ScZrCu4Ga2 (#187); HSE; calculated band gap 0.0 eV
ZrW4Mo5 (#123), (110) facet, 6.7 Å film; HSE; calculated band gap 0.0 eV
Ni5Al (#189), (10-10) facet, 7.4 Å film; DFT-LDA; calculated band gap 0.0 eV
Mg2Y3 (#123), (101) facet, 10.9 Å film; BEEF-vdW; calculated band gap 0.0 eV